Simulation summary

dehydrated a-SiO$_{2}$ (strained, exposed Si sites, 1.4 free OH nm⁻²), N atom (bonded to 2 C and Si, and to Si of the surface) of intact adsorbed trimethyl(pyrrolidino)silane, adsorbed at an areal density of 0.69/nm²
functional: r2SCAN+rVV10
remark: one small patch, and a learned potential made the glass; the surface is metastable, as it has a lower form
d$_{min}$(N–C): 1.52 angstrom
maximum bond distance r$_{max}$(N–C): 1.53 angstrom
N–Si bond length: 1.86 angstrom
length of the N-Si bond to the substrate: 1.96 angstrom
vertical position with respect to the top non-H surface atom prior to adsorption: 0.4 angstrom